First-principles data

MgZn3Se4 [P-43m], interstitial Al, an ordered alloy by HSE06 (remark: the guest may have taken a host atom's site) => distance from the Al atom to its nearest neighbour, Zn (charge +1) 2.44 Å